gas-phase transition state leading from MoCl₄ and Cl₂ to the oxidative-addition product MoCl₆, triplet path by ωB97X-D3(BJ) -> interatomic distance of the Cl–Cl bond undergoing cleavage 2.15 angstrom, Mayer bond index of the cleaving Cl–Cl bond 0.77, interatomic distance of the shorter forming Mo-Cl bond 2.61 angstrom, Mo-Cl Mayer bond order of the shorter forming bond 0.48, TS Mo-Cl distance (longer forming bond) 2.65 angstrom, Mo-Cl MBO at the longer forming bond 0.49
gas-phase oxidative addition Ir(MeCp) + Cl2 → Ir(MeCp)Cl2 by ωB97X-D3(BJ) -> Cl···Cl separation in the product (cleaved bond) 3.22 angstrom, Mayer bond order between the formerly bonded Cl atoms in the product 0.00, length of the newly formed Ir–Cl bond in the product 2.28 angstrom, product Mayer bond order for the newly created Ir–Cl bond 0.90, q_Hirshfeld(Ir) in the product 0.23 e